| Crystal | Space group | Functional | Result |
|---|---|---|---|
| La$_{2}$YS$_{3}$ | I4/mmm, no. 139 | DFT-r2SCAN | interband ε2 (0.5 eV) 33; interband ε2 (0.75 eV) 10; interband ε2 (1 eV) 4.9; interband ε2 (1.25 eV) 3.2; interband ε2 (1.5 eV) 2.4; interband ε2 (2 eV) 1.8 |
| LaNiPdSnSb | P4/nmm | DFT-r2SCAN | interband ε2 (3 eV) 11; interband ε2 (5 eV) 7.8 |
| FeNiRhCu | F-43m | DFT-r2SCAN | interband ε2 (3 eV) 14; interband ε2 (5 eV) 5.6 |
| MgCuAl | Cmcm, no. 63 | DFT-r2SCAN | interband ε2 (0.5 eV) 50; interband ε2 (0.75 eV) 40; interband ε2 (1 eV) 30; interband ε2 (1.25 eV) 33; interband ε2 (1.5 eV) 33; interband ε2 (2 eV) 29 |
| Zr$_{6}$AgAs$_{2}$ | P$\bar{6}$2m, no. 189 | DFT-r2SCAN | interband ε2 (3 eV) 13; interband ε2 (5 eV) 11 |
| LaThNi$_{2}$ | P2$_{1}$/m, no. 11 | DFT-r2SCAN | interband ε2 (0.5 eV) 75; interband ε2 (0.75 eV) 49; interband ε2 (1 eV) 38; interband ε2 (1.25 eV) 29; interband ε2 (1.5 eV) 25; interband ε2 (2 eV) 22 |
| Ca$_{2}$PtZn$_{3}$Ge$_{4}$ | P$\bar{4}$m2, no. 115 | DFT-r2SCAN | interband ε2 (0.5 eV) 59; interband ε2 (0.75 eV) 33; interband ε2 (1 eV) 32; interband ε2 (1.25 eV) 26; interband ε2 (1.5 eV) 14; interband ε2 (2 eV) 14 |
| MgBi$_{2}$ | Cmcm, no. 63 | r2SCAN+rVV10 | interband ε2 (0.5 eV) 50; interband ε2 (0.75 eV) 45; interband ε2 (1 eV) 45; interband ε2 (1.25 eV) 40; interband ε2 (1.5 eV) 35; interband ε2 (2 eV) 21 |
| Cr$_{2}$TeSe$_{2}$ | Immm, no. 71 | DFT-r2SCAN | interband ε2 (0.5 eV) 18; interband ε2 (0.75 eV) 14; interband ε2 (1 eV) 14; interband ε2 (1.25 eV) 13; interband ε2 (1.5 eV) 12; interband ε2 (2 eV) 10 |
| Ho$_{3}$AlC | Pm$\bar{3}$m, no. 221 | DFT-r2SCAN | interband ε2 (3 eV) 17; interband ε2 (5 eV) 5.6 |
| Ta$_{2}$CoB$_{2}$ | Immm, no. 71 | DFT-r2SCAN | interband ε2 (3 eV) 14; interband ε2 (5 eV) 11 |
| LaAg2 | P6/mmm | DFT-r2SCAN | interband ε2 (0.5 eV) 42; interband ε2 (0.75 eV) 43; interband ε2 (1 eV) 47; interband ε2 (1.25 eV) 43; interband ε2 (1.5 eV) 17; interband ε2 (2 eV) 8.4 |
| Zr$_{3}$PtC | Cmcm, no. 63 | DFT-r2SCAN | interband ε2 (3 eV) 9.0; interband ε2 (5 eV) 11 |
| FeNiRh2 | P4/mmm | DFT-r2SCAN | interband ε2 (0.5 eV) 58; interband ε2 (0.75 eV) 43; interband ε2 (1 eV) 46; interband ε2 (1.25 eV) 43; interband ε2 (1.5 eV) 42; interband ε2 (2 eV) 35 |
| one-dimensional long-period superstructure PdCu$_{3}$ | P4/mmm, no. 123 | DFT-r2SCAN | interband ε2 (0.5 eV) 88; interband ε2 (0.75 eV) 58; interband ε2 (1 eV) 22; interband ε2 (1.25 eV) 25; interband ε2 (1.5 eV) 20; interband ε2 (2 eV) 15 |
| Ba4YZn5 | P4/mmm | DFT-r2SCAN | interband ε2 (3 eV) 4.4; interband ε2 (5 eV) 3.5 |